Mg3BN3 (P4/mmm) | mBJ | calculated energy gap: 1.20 eV
HfZrNiSi3 (Amm2) | DFT (LDA) | calculated energy gap: 0.00 eV